linear response in PBEsol predicts that In1 Pb3 (space group Pm-3m) has an electron-phonon coupling λ of 1.20. linear response in PBEsol predicts that H2 P1 Ti2 (space group P-3m1) has an electron-phonon coupling λ of 0.30. linear response in PBEsol gives Li2AgGe2 (space group I41/amd) an electron-phonon coupling λ of 0.30. linear response in PBEsol gives Al2 Zn1 (space group P-3m1) an electron-phonon coupling λ of 0.48. linear response in PBEsol predicts that Nb2CS MAX phase has an electron-phonon coupling λ of 0.64. linear response in r²SCAN gives Au1 Cd1 La1 (space group P-62m) an electron-phonon coupling λ of 0.57. linear response in PBEsol gives Ag1 Ba1 Bi1 In2 (space group I4mm) an electron-phonon coupling λ of 0.59. linear response in PBEsol predicts that C1 Hf3 N3 Sc1 (space group Pm-3m) has an electron-phonon coupling λ of 0.40.